Calculated properties

1. [Ti(H2NSO3)(OH)3(H2O)2] species in an aqueous medium, distorted octahedral, singlet, ligand bound by 1 amide N; ligand, in any protonation state: sulfamate: B3LYP-D4/C-PCM with no outer waters O-H bond length of the most positive H 0.971 Å, zero-point energy 344.9 kJ/mol, coordination number of Ti 6
2. isolated system of two neutral fluorine atoms, lowest-energy state found, zero impact parameter, as a function of c.m. collision energy: scalar-relativistic LDA (remark: not checked against measurements) distance of closest approach (at 1 eV) 1.057 Å, distance of closest approach (at 3 eV) 1.012 Å, distance of closest approach (at 10 eV) 0.914 Å, distance of closest approach (at 30 eV) 0.781 Å, distance of closest approach (at 100 eV) 0.609 Å, distance of closest approach (at 300 eV) 0.4461 Å